Simulation summary

DFT (PBEsol) predicts that Pd [Fm-3m] has a mean density of states in a window of roughly ±0.2 eV centred on E_F of 2.245 states/eV per atom and an avg. Fermi velocity v_F of 2.773 10⁵ m/s.